Simulation summary

According to the study of adsorption in BEEF-vdW (on RPBE's structures), the (131) surface plane of orthorhombic Mn₅Ge (Cmmm) (slab: large) has a BEEF-vdW ensemble spread in ΔE_ads(CH₃) of 0.21 eV. At the the study of adsorption in BEEF-vdW (on RPBE's structures) level, the (0001) surface plane of rhombohedral LiPdSn₂ (R3m) shows a BEEF-vdW ensemble spread in ΔE_ads(CH₃) of 0.18 eV.